DFT results

1. t-phase Hf0.5Zr0.5O2 (space group P42/nmc) with 6.25 cation% Si, clamped to the polar phase's (111) plane at +3% biaxial strain, in its own lowest orientation, one quasi-random Hf15Zr15Si2O64 cell: HSE06 on r²SCAN+rVV10 geometries (remark: the same calculation in r2SCAN+rVV10 missed its lab check; the tetragonal cell is distorted, and is tetragonal only on average) energy with respect to the monoclinic-phase film -26.0 meV per formula unit
2. antipolar o-HfO2 (Pbca) with Si substituted at 6.25% of the cation sites, clamped to the polar phase's (111) plane at -3% biaxial strain, in its own lowest orientation, one quasi-random Hf30Si2O64 cell: HSE06 on r²SCAN+rVV10 geometries (remark: not checked against measurements; the monoclinic phase is strongly distorted) energy with respect to the monoclinic-phase film 85.4 meV per formula unit